Computed values

α-cristobalite SiO2(101) surface with 4.9 single silanol groups per nm², band of the O-C stretch of CH3 bonded to O (one mode per cell) at the reacting site after the step O-HfCl3* + MeOH → O-HfCl2(OMe)* + HCl (earlier: HfCl4 binds at O-H and loses Cl as HCl), 1.6 nm² cell by DFT (PBEsol) (remark: not checked against measurements; the product may have lower forms; rough, from few k-points) => absolute IR intensity A per cell (E ∥ surface, both directions summed) 220 km/mol
Si(001)-(2×1) slab with the remaining surface sites passivated by hydrogen, band of the antisymmetric deformation of GeH3 bonded to Ge (2 modes per cell) at the reacting site after the step Ge2H6(g) → Ge2H5* + H* (at the two atoms of one dimer (bare Ge and bare Ge)), 2.4 nm² cell by r²SCAN+rVV10 (remark: not checked against measurements; the product may have lower forms) => IR intensity per cell from the dynamic dipole normal to the surface 15 km/mol